First-principles data

Formula; Case; Functional; Remark; Quadrupole coupling C_Q of ¹⁷O [MHz]
low-density non-crystalline InGaZnO₄ (mass density 5.24 g/cm³); "O atom (bonded to 1 In, 1 Ga and 2 Zn; 3.44 Å from the defect) at interstitial H (charge -1; as H on metal; nearest metals In at 1.8 Å, Zn at 2.7 Å, Zn at 2.7 Å, Ga at 2.9 Å and Ga at 3.3 Å)"; LAK on r2SCAN geometries; "such values missed their lab check; a learned potential made the glass; usually not the lowest form at this charge"; -2.49